Computed values

crystal, functional, remark, "surface reaction energy ΔE, each adsorbate in its own cell [eV]"
fragmentation of surface-bound Mo(NH)(CO)₂ into surface-bound Mo(CO)₂ and NH on the (001) face of beta-Mo₂N terminated by molybdenum and nitrogen, RPBE//rev-vdW-DF2, this method puts whole depositions too far uphill; the surface itself rearranges, -0.30